Simulation summary

monoclinic AlIn₃S₄ (#6) | PBEsol (remark: doubtful: the cell and its end members may not have kept one structure) | mixing enthalpy with respect to Pnnm InS and Pnnm AlS: 1.421 meV atom⁻¹
AlInS2 (Pmn21) | PBEsol (remark: doubtful: the cell and its end members may not have kept one structure) | mixing enthalpy with respect to Pnnm InS and Pnnm AlS: -15.34 meV atom⁻¹